First-principles data

LDA predicts that Sn2Ge3SSe4 (space group Cm) has a ΔE_f of -0.38 eV/atom.

PBEsol+D3 gives In2GaAlO6 (space group Cm) (remark: doubtful: it includes the strain energy of another functional's geometry) a ΔE_f of -1.98 eV/atom.

GGA-PBE predicts that H2TaNbO6 (space group C2/c) has a ΔE_f of -2.21 eV/atom.

r²SCAN gives MnFe5Sn2Ge2 (space group Cm) (remark: doubtful: it includes the strain energy of another functional's geometry) a ΔE_f of 0.04 eV/atom.

SCAN gives yttrium monotelluride (space group P6_3/mmc) (remark: doubtful: it includes the strain energy of another functional's geometry) a ΔE_f of -1.48 eV/atom.

GGA-PBE predicts that GdInPb (space group P6_3/mmc) has a ΔE_f of -0.29 eV/atom.

r²SCAN gives YScGa6N8 (space group C2/m) a ΔE_f of -0.55 eV/atom.

GGA-PBEsol predicts that AlHf2VO8 (space group I-4) (remark: doubtful: it includes the strain energy of another functional's geometry) has a ΔE_f of -3.13 eV/atom.

PET-OMat-S (machine-learned potential) predicts that PtPdNi2Si4 (space group Pm) has a ΔE_f of -0.52 eV/atom.

GGA-PBEsol predicts that Ag5CuBi2 (space group Pmm2) has a ΔE_f of 0.09 eV/atom.

GGA-PBE gives NbPtS4 (space group P2/m) (remark: doubtful: it includes the strain energy of another functional's geometry) a ΔE_f of -0.56 eV/atom.

GGA-PBE predicts that TaTi2C3 (space group P-6m2) (remark: doubtful: it includes the strain energy of another functional's geometry) has a ΔE_f of -0.62 eV/atom.

LDA gives SnGeS3Se (space group P1) a ΔE_f of -0.36 eV/atom.

GGA-PBEsol predicts that AuBiP2O7 (space group C2) has a ΔE_f of -1.68 eV/atom.

LDA predicts that InGaN2 (space group Pna21) (remark: doubtful: it includes the strain energy of another functional's geometry) has a ΔE_f of -0.43 eV/atom.

GGA-PBE gives PrCo6Cu3In2 (space group P6_3/mmc) a ΔE_f of 0.01 eV/atom.

LDA gives WMoSe4 (space group Pmma) (remark: doubtful: it includes the strain energy of another functional's geometry) a ΔE_f of -0.66 eV/atom.

r2SCAN+rVV10 gives PdFePtNi (space group Pmmm) (remark: doubtful: it includes the strain energy of another functional's geometry) a ΔE_f of -0.21 eV/atom.

RPBE predicts that Ag2CuBi (space group P3m1) has a ΔE_f of 0.26 eV/atom.

SevenNet-l3i5 (machine-learned potential) predicts that Ti4Cr2AlSn (space group R-3m) has a ΔE_f of -0.21 eV/atom.

GGA-PBEsol predicts that Li4Rh2MgPb (space group R3m) has a ΔE_f of -0.24 eV/atom.

MACE-MPA-0 (machine-learned potential) gives Cs4SnTeS3 (space group Cc) a ΔE_f of -0.95 eV/atom.

GGA-PBE predicts that Cu3In2ScO6 (space group C2/m) (remark: doubtful: it includes the strain energy of another functional's geometry) has a ΔE_f of -1.53 eV/atom.

GGA-PBE predicts that InGa2N3 (space group P3m1) (remark: doubtful: it includes the strain energy of another functional's geometry) has a ΔE_f of -0.18 eV/atom.